Computed values

According to HSE06 band edges on the r2SCAN+rVV10 line-up, a shorted FeCAP made of (111)-oriented Pca21 Hf0.5Zr0.5O2 and Co(0001) electrodes (film thickness 6 cation planes, ordered cation arrangement, misfit strain taken up by hcp Co, sharp interfaces, no domain walls, P measured from cubic fluorite) (remark: this method missed its lab check) has an E_C − E_F at the interface that the polarisation points away from of 1.97 eV, an electron SBH at the interface on the head side of the polarization vector of 1.96 eV, a hole injection barrier at the electrode from which the polarization points away of 3.78 eV and a φ_Bp at the interface where P points from the film into the electrode of 3.79 eV. According to r2SCAN ΔSCF on r2SCAN+rVV10 geometries, a surface Ru atom (bonded to 9 Ru, and to In of the adsorbate; level with the adsorbate-free surface's top heavy atom; one of 3 alike) beside the adsorbed product of the step InMe3 → InMe2* + Me* on bare Ru(0001) slab (θ = 0.99 nm⁻²) (remark: its lab check passed, but had no case like this; the product may have lower forms) has a Ru 3d5/2 core-electron binding energy (CEBE) from E_F on a scale anchored to one measured line of 279.65 eV, a Ru 3d5/2 relative binding energy (substrate line set to zero) of -0.34 eV, a Ru 3d5/2 XPS shift due to initial-state effects, measured from the substrate's own peak of -0.28 eV and a Ru 3d5/2 final-state shift vs. the substrate line of -0.06 eV. According to HSE06 on r2SCAN geometries, an In atom (bonded to 6 O; 2.72 Å from the defect) at interstitial H (charge -1; as a hydroxyl; nearest metals Zn at 2.6 Å, In at 2.7 Å, In at 2.8 Å, Zn at 2.9 Å and Zn at 2.9 Å) in amorphous indium zinc oxide with an atomic In:Zn ratio of 1:3 (remark: such values missed their lab check, which had only other elements; a learned potential made the glass; it may ionize in a larger cell; metals trap two of the electrons, and in HSE06 such forms are almost never as stable as charge +1) has a ¹¹⁵In nuclear quadrupole coupling constant (C_Q) of 320 MHz. According to r2SCAN + one-dimensional multiphonon theory with HSE06 coupling, the V(O)–V(Ga) pair in InGaZnO4 [P2/m] (cation-ordered model, O sublattice site surrounded by 2 Ga + 2 Zn at 2.03 Å on average, spin moment 1 μB at charge +2 and 2 μB at charge +1, higher-energy local minimum at charge +1) (remark: one charge is never the lowest (negative U); a lower electronic state was found; one charge would lose its carrier to a band; from an extrapolated curve; other routes probably dominate; such values missed their lab check badly, and real capture can be far faster) has an electron capture cross-section σ_n at room temperature via direct multiphonon emission, defect charge q = +2 before capture of 1.5e-17 cm². According to DFT (LDA), zb-AlN:Ca,V with Ca on 33.3% and V on 16.7% of cation sites (relaxed lattice parameters and positions (zero stress), one Al24Ca16V8N48 SQS, no configurational averaging) (remark: not checked against measurements) has an energy relative to the wurtzite-type (B4) structure of 30.6 meV per formula unit. At the PBE0-D3(BJ) level, gaseous InH3(NCMe) (NCMe: acetonitrile) shows a dipole moment of 7.29 D, an ε_HOMO of -7.11 eV, a theoretical HOMO-LUMO separation of 6.37 eV, an E_ZPE of 168.7 kJ mol⁻¹, an entropy at 298 K and standard pressure of 363 J/(mol K) and a harmonic ν̃ of the most intense IR band of 1773 cm^-1. According to DFT-HSE06, Heusler Cu2ZrIn (r2SCAN-optimized geometry) has a Sharvin conductance per unit area through the (001) plane of 0.526 ×10¹⁵ S/m², a Sharvin conductance per unit area through the (110) plane of 0.561 ×10¹⁵ S/m² and a Sharvin conductance per unit area through the (111) plane of 0.595 ×10¹⁵ S/m². According to r2SCAN on r2SCAN+rVV10 geometries, an F atom (bonded to Mo; F-Mo 1.84 Å) of intact adsorbed MoF6 on TiN(111) with a complete O monolayer at the would-be N positions and 1/3 ML of H bound to O (θ = 1.08 nm⁻²) (remark: an idealized termination; may be in another magnetic state; a bond of the surface opens) has a ground-state Bader charge of F of -0.58 e, a Q_Bader of F (final state, incl. core-hole charge) of 0.03 e and a number of electrons gained by the adsorbate on core-hole formation from Bader analysis, which overestimates the charge transfer of 0.92.